Within PBEsol, the band of the Si-O stretch of OH bonded to Si (mixed with the bend of OH bonded to Si; motion of the slab's own bonds; 5 modes per cell) at the reacting site after the step Ta-O-H* + HfCl4 → Ta-O-HfCl3* + HCl (earlier: TaCl5 binds at O-H and loses Cl as HCl, then H2O replaces the grafted group's Cl with OH, releasing HCl (four times)) on α-cristobalite SiO2(101) with 4.9 single silanols per nm² (1.6 nm² cell) (remark: the product may have lower forms) is found to have a mean length of the stretching bonds of 1.630 Å. The band of the antisymmetric Hf-O stretch of O bonded to three Hf and Mo (mixed with the Mo-O stretch of OH bonded to Hf and Mo; the 3rd highest in wavenumber of 3 such; one mode per cell) at the reacting site after the step O-MoF5* + H2O → O-MoF4(OH)* + HF (earlier: MoF6 binds at O-H and loses F as HF) on hydroxylated m-HfO2(-111) with 2.3 terminal and 2.3 bridging OH groups per nm² (1.3 nm² per periodic cell) was studied in r2SCAN+rVV10 (remark: other bonds also changed, which the equation doesn't show; the product may have lower forms), where its mean length of the stretching bonds equals 2.279 Å and its Cartesian force constant between the bond's two atoms (along the bond) equals 1.4 eV/Å². The band of the Hf-O stretch of OH bonded to Hf and In (one mode per cell) at the reacting site before the step O-HfCl3* + H2O → O-HfCl2(OH)* + HCl (earlier: HfCl4 binds at O-H and loses Cl as HCl) on amorphous InGaZnO4 with 6.9 OH per nm² (1.2 nm² cell) was studied in rev-vdW-DF2 (remark: one small patch, and a learned potential made the glass; other bonds also changed, which the equation doesn't show), where its mean length of the stretching bonds equals 2.012 Å. The band of the N-C stretch of CH3 bonded to N (one mode per cell) at the reacting site after the step NMe2* → NMe* + CH3* (earlier: NMe2 is adsorbed alone) on Ru(0001) with no preadsorbed species (1.0 nm² per periodic cell) was studied in PBEsol (remark: the product may have lower forms), where its mean length of the stretching bonds equals 1.452 Å. The band of the Si-H stretch of SiH bonded to Ge and two Si (one mode per cell) at the reacting site after the step SiH3CH3(g) → SiH2CH3* + H* (at two bonded surface atoms (bare Ge and bare Ge)) on otherwise H-covered Si(110) (1.3 nm² cell) was studied in r2SCAN+rVV10 (remark: the product may have lower forms), where its mean length of the stretching bonds equals 1.495 Å and its Cartesian force constant between the bond's two atoms (along the bond) equals 15.8 eV/Å². Within r2SCAN+rVV10, the band of the C-H stretch of CH2 bonded to two C (the higher in wavenumber of 2 such; one mode per cell) at the reacting site after the step Ru(chd)(CO)3 → Ru(chd)(CO)2* + CO (chd = 1,3-cyclohexadiene) on β-Si3N4(0001) (NH2: 6.0 nm⁻², NH: 6.0 nm⁻²) (1.5 nm² per periodic cell) (remark: the product may have lower forms) is found to have a mean length of the stretching bonds of 1.094 Å and a Cartesian force constant between the bond's two atoms (along the bond) of 29.2 eV/Å².